DFT results

r2SCAN+rVV10 predicts that Mg3Se2S (space group Immm) has a bulk modulus of 72 GPa.
r²SCAN predicts that NaTaS2 (space group P63/mmc) has a bulk modulus of 76 GPa.
r²SCAN gives Dy3Ni6Si2 (space group Im-3m) a bulk modulus of 131 GPa.
r2SCAN+rVV10 gives TlCaF5·H2O (space group Cm) a bulk modulus of 33 GPa.
r²SCAN predicts that C15 ZrFe2 (space group Fd-3m) has a bulk modulus of 134 GPa. In experiments on it, the bulk modulus is 148.2 GPa (C15, 0.9% porosity, ultrasonic velocities).
r²SCAN gives Li2PtSi (space group F-43m) a bulk modulus of 110 GPa.
r²SCAN predicts that LuMgCu4 (space group F-43m) has a bulk modulus of 109 GPa.
r²SCAN gives Zn14InGa3O20 (space group Pm) a bulk modulus of 162 GPa.
r2SCAN+rVV10 gives TiTa3S6 (space group Cmcm) a bulk modulus of 99 GPa.
PBEsol gives BaCu (space group P63/mmc) a bulk modulus of 19 GPa.
r²SCAN predicts that ZnGe2O5 (space group P21/c) has a bulk modulus of 108 GPa.
r²SCAN gives Zr2TaSi2 (space group Cmmm) a bulk modulus of 163 GPa.